First-principles data

AlGe2Se (space group No. 166)
functional: r2SCAN+rVV10
magnetization M: 0.00 μ_B/atom

ThSi (space group No. 63)
functional: r2SCAN+rVV10
magnetization M: 0.00 μ_B/atom

Lu2HfO4Se (space group No. 166)
functional: DFT (r2SCAN)
magnetization M: 0.00 μ_B/atom

CsNb5W4Si18N36 (space group No. 174)
functional: DFT (PBEsol)
magnetization M: 0.00 μ_B/atom

CuAlSn2P4 (space group Pmn21)
functional: r2SCAN+rVV10
magnetization M: 0.00 μ_B/atom

ScAlO3 (space group No. 148)
functional: DFT (LDA)
magnetization M: 0.00 μ_B/atom

Ni4Ge3Si (space group P21/m)
functional: DFT (r2SCAN)
magnetization M: 0.00 μ_B/atom

ThCo3 (space group No. 62)
functional: DFT (r2SCAN)
magnetization M: 0.95 μ_B/atom

PbTeO3 (space group No. 76)
functional: DFT (r2SCAN)
magnetization M: 0.00 μ_B/atom

TlSe-type TlS
functional: r2SCAN+rVV10
magnetization M: 0.00 μ_B/atom

ScHf2Pb2N2 (space group No. 164)
functional: DFT (r2SCAN)
magnetization M: 0.00 μ_B/atom

CuBSeS (space group No. 33)
functional: DFT (r2SCAN)
magnetization M: 0.00 μ_B/atom

Sc3CuZn2N (space group No. 227)
functional: DFT (r2SCAN)
magnetization M: 0.03 μ_B/atom

CoNi2OsRhPt4 (space group I4mm)
functional: DFT (r2SCAN)
remark: the magnetic order is undecided
magnetization M: 0.00 μ_B/atom

Sr3Nb4O12 (space group No. 204)
functional: DFT (r2SCAN)
magnetization M: 0.00 μ_B/atom

Li2BaSnSe4 (space group No. 121)
functional: DFT (r2SCAN)
magnetization M: 0.00 μ_B/atom

K3MoO4(OH) (space group No. 62)
functional: hybrid DFT (HSE06)
magnetization M: 0.00 μ_B/atom

Hf2Ti6N8Te (space group I4/mmm)
functional: DFT (r2SCAN)
magnetization M: 0.00 μ_B/atom

KFe12Ge6 (space group No. 189)
functional: DFT (r2SCAN)
magnetization M: 1.61 μ_B/atom

MgO (space group No. 140)
functional: r2SCAN0
magnetization M: 0.00 μ_B/atom

Sn2O3 (space group R-3)
functional: hybrid DFT (HSE06)
magnetization M: 0.00 μ_B/atom

Ni2TiGe (space group No. 194)
functional: DFT (r2SCAN)
magnetization M: 0.00 μ_B/atom

ordered Ga0.5Al1.5O3 (space group No. 146)
functional: DFT (r2SCAN)
magnetization M: 0.00 μ_B/atom

BaBe3O4 (space group No. 190)
functional: DFT (r2SCAN)
magnetization M: 0.00 μ_B/atom